compound & space group & system & method & ionization energy [eV] \\
\hline
rhombohedral ordered AlP$_{0.4}$As$_{0.6}$ (11$\bar{2}$0) surface & R3m & 4.0 Å film & r²SCAN & 6.09 \\